First-principles data

compound  symmetry  method  magnetic moment [μB/atom]
Co3Si  I4/mmm  PBEsol+SOC  0.65